Computed values

Calculations on PWO in P2/c with HSE06, of the electrons alone, at long wavelengths yield an optical birefringence of 0.225 and a RI of 2.090. In experiments on PbWO4 (stolzite, I41/a), the size of the birefringence is 0.08 (at 589 nm). In experiments on PbWO4 (tetragonal, I41/a), the refractive index is 2.16.
Calculations on elpasolite LuKCs2F6 with r²SCAN, of the electrons alone, at long wavelengths yield an optical birefringence of 0.000 and a RI of 1.480.
Calculations on HgBa2O3 in Immm with r²SCAN, of the electrons alone yield an optical birefringence of 0.550 and a RI of 2.320.
With r²SCAN, of the electrons alone, at long wavelengths, we obtain for potassium calcium bromide in Cmcm an optical birefringence of 0.022 and a RI of 1.714.
Calculations on brannerite-type magnesium metavanadate in C2/m with r²SCAN, of the electrons alone, at long wavelengths yield an optical birefringence of 0.420 and a RI of 2.219.
With r²SCAN, of the electrons alone, at long wavelengths, we obtain for indium(III) sulfide in I4_1/amd an optical birefringence of 0.004 and a RI of 2.520. When In2S3 (γ, P-3m1) is measured, the refractive index is 3.06 (300 K, As-doped).
Calculations on ThCaAs2 in R-3m with HSE06, of the electrons alone, at long wavelengths yield an optical birefringence of 0.316 and a RI of 3.390.
With r²SCAN, of the electrons alone, at long wavelengths, we obtain for SnLi2Se3 in Cc an optical birefringence of 0.109 and a RI of 2.280.